Sc2GeO5 [C2/c], electrons
functional: HSE06+SOC
(PF/τ)_max (300 K): 4.1 ×10¹⁰ W/(m K² s)
(PF/τ)_max (600 K): 9.5 ×10¹⁰ W/(m K² s)
(PF/τ)_max (900 K): 13 ×10¹⁰ W/(m K² s)